Simulation summary

- O vacancy close to the o-HfO2(100)/a-SiO2 heterointerface, 3.0 Å on the HfO2 (orthorhombic) side of interface 2, site bonded to 4 hafnium atoms: HISS (remark: one site in one model; a metastable level in HSE06; the same calculation in HSE06 missed its lab check) thermodynamic transition level (+1/0) with respect to the valence band maximum of orthorhombic HfO2 4.70 eV, thermodynamic transition level (0/-1) with respect to the valence band maximum of orthorhombic HfO2 6.11 eV, thermodynamic transition level (-1/-2) with respect to the valence band maximum of orthorhombic HfO2 5.85 eV